First-principles data

| formula | case | theory | mean separation of the defect's magnesium atom from 3 neighbouring carbon atoms [angstrom] |
|---|---|---|---|
| 4H-silicon carbide | magnesium-vacancy pair (Mg(Si)–Va(C)), 4H polytype, charge -1, Cs symmetry | RPBE at r2SCAN's lattice | 2.106 |